Simulation summary

Task: estimate the DFT (PBEsol) result for the (112̄0) surface plane of rhombohedral CSi₃ [R3m, no. 160] (10.0 Å slab).
Answer: E_vac − EF 4.75 eV

Task: estimate the DFT (PBEsol) result for the (112̄0) surface plane of trigonal Ga₂AlAs₂Sb [P3m1, no. 156] (6.2 Å slab).
Answer: valence band maximum below the vacuum level 4.99 eV

Task: estimate the DFT (PBE) result for Ga_Sn in cubic ordered Sn₀.₃₇₅Si₀.₁₂₅Ge₀.₅ [P4̄3m, no. 215] (substituted fraction x = 1/12).
Answer: unit cell dimension a 6.027 angstrom, mean distance between the dopant and its 4 nearest neighbours 2.505 angstrom and relative change in volume per atom -1.434 %

Q: What does optB88-vdW give for the (100) surface plane of orthorhombic PtNiGe₂ [Pmn2₁, no. 31] (5.5 Å slab)?
A: The total DOS at the Fermi energy is 0.648 states/eV per atom.